First-principles data

Task: estimate the r²SCAN result for LiCa3YMg3S8 (R-3m).
Answer: volume 20.3 A^3/atom